First-principles data

According to RPBE at r2SCAN's lattice, the B_Ga–H_i complex in zincblende gallium monoarsenide (charge 0, C3v symmetry, local vibrational mode: the highest of 4, mainly a stretch of B-H) has a harmonic wavenumber for a supercell of 64 lattice sites with single-k-point sampling of 1983 cm⁻¹. At the r²SCAN level, the V_O–H_i complex in monoclinic zirconium oxide (P21/c) (charge 0, at a 3-fold site of O, C1 symmetry, local vibrational mode: the highest of 2) (remark: the H fills the vacancy) shows a mode frequency (harmonic) of 1385 cm⁻¹ and a harmonic LVM frequency ω after D-for-H substitution at the defect of 987 cm⁻¹. At the rev-vdW-DF2 level, the band of the scissor of BH2 bonded to Si (one mode per cell) at the reacting site after the step BH3(g) → BH2* + H* (at two bonded surface atoms (bare Si and bare Si)) on Si(110) with adsorbed H covering the rest of the surface (cell area 1.3 nm²) (remark: the product may have lower forms) shows a harmonic normal-mode frequency of 1097 cm⁻¹. According to ωB97X-D3(BJ), gaseous YCl2I⁺ (doublet, cation of: dichloroiodoyttrium) has a harmonic vibrational wavenumber (mode 1 of 6, in increasing order) of 44 cm⁻¹, a harmonic vibrational wavenumber (mode 2 of 6, in increasing order) of 72 cm⁻¹, a harmonic vibrational wavenumber (mode 3 of 6, in increasing order) of 109 cm⁻¹, a harmonic vibrational wavenumber (mode 4 of 6, in increasing order) of 187 cm⁻¹, a harmonic vibrational wavenumber (mode 5 of 6, in increasing order) of 374 cm⁻¹ and a harmonic vibrational wavenumber (mode 6 of 6, in increasing order) of 430 cm⁻¹. At the r2SCAN+rVV10 level, the band of the O-H stretch of OH bonded to three Mg (6 modes per cell) at the reacting site before the step O-H* + HfCl4 → O-HfCl3* + HCl on hydroxylated MgO(111), with 13.1 bridging OH per nm² (0.9 nm² cell) (remark: such values missed their lab check in r2SCAN+rVV10) shows a harmonic band position averaged over modes with intensities as weights of 3903 cm⁻¹, an anharmonic frequency (Morse estimate) of 3715 cm⁻¹ and a harmonic frequency with H replaced by D of 2842 cm⁻¹. At the PBEsol at r2SCAN's lattice level, the Ge_Si–O_i complex in quartz (silicon(IV) oxide) (P3221) (charge 0, C1 symmetry, local vibrational mode: the only one, an asymmetric O-O-Si stretch, in a phonon gap) (remark: its lab check passed, but had no case like this) shows a mode frequency (harmonic) of 956 cm⁻¹. At the PBEsol level, the band of the rock of CH3 bonded to C (mixed with the C-C stretch of CH2 bonded to C and Si; skeletal bend at Si bonded to C, two Cl and N; the higher in wavenumber of 2 such; one mode per cell) at the reacting site after the step N-H* + Si(nPr)Cl3 → N-Si(nPr)Cl2* + HCl on β-Si3N4(0001) with 6.0 NH2 and 6.0 NH per nm² (1.5 nm² cell) (remark: such values missed their lab check in r2SCAN+rVV10; the product may have lower forms) shows a harmonic normal-mode frequency of 1067 cm⁻¹. According to r²SCAN, the C_O–H_i complex in monoclinic hafnium dioxide (P21/c) (charge +3, at a 3-fold site of O, C1 symmetry, local vibrational mode: the 3rd highest of 5, a bend or wag of H across its bond to C) has a mode frequency (harmonic) of 1174 cm⁻¹, a vibrational frequency in the harmonic approximation with the defect's C labelled as ¹³C rather than ¹²C of 1169 cm⁻¹ and an ω_harm (¹⁶O→¹⁸O, one O at 1.45 Å from defect C) of 1170 cm⁻¹. According to r²SCAN, Al on La's site in hexagonal La2O3 (P-3m1) (charge 0, C3 but nearly C3v symmetry, local vibrational mode: the highest of 3, 2-fold degenerate) (remark: its lab check passed, but had no case like this) has a mode frequency (harmonic) of 673 cm⁻¹ and a harmonic frequency from the reduced set of displacements used to compare functionals of 675 cm⁻¹. According to rev-vdW-DF2, the band of the up-and-down vibration of H bonded to three Co (one mode per cell) at the reacting site after the step EtSH → SEt* + H* (EtSH dissociates at a bond to H) on adsorbate-free Co(0001) (cell area 0.8 nm²) (remark: such values missed their lab check in r2SCAN+rVV10; the product may have lower forms) has a harmonic normal-mode frequency of 1175 cm⁻¹. At the r²SCAN level, the C_i–C_i complex in 4H-carborundum (4H polytype, charge +2, Cs symmetry, local vibrational mode: the 4th highest of 4, in a phonon gap) (remark: its lab check passed, but had no case like this) shows a mode frequency (harmonic) of 696 cm⁻¹, a wavenumber ν̃ in the harmonic approximation with both defect C atoms labelled with C-13 instead of C-12 of 692 cm⁻¹ and a harmonic frequency with one ¹²C atom 1.36 Å from the defect's C replaced by ¹³C of 684 cm⁻¹. According to r²SCAN, the H_i–N_i complex in wurtzite gallium mononitride (P63mc) (charge +1, C1 symmetry, local vibrational mode: the 6th highest of 7, in a phonon gap) (remark: its lab check passed, but had no case like this) has a mode frequency (harmonic) of 458 cm⁻¹, a harmonic LVM frequency ω after D-for-H substitution at the defect of 446 cm⁻¹, a harmonic LVM frequency (defect nitrogen as ¹⁵N instead of ¹⁴N) of 450 cm⁻¹ and a vibrational frequency in the harmonic approximation with an N at 1.34 Å from the defect's N labeled as ¹⁵N rather than ¹⁴N of 455 cm⁻¹.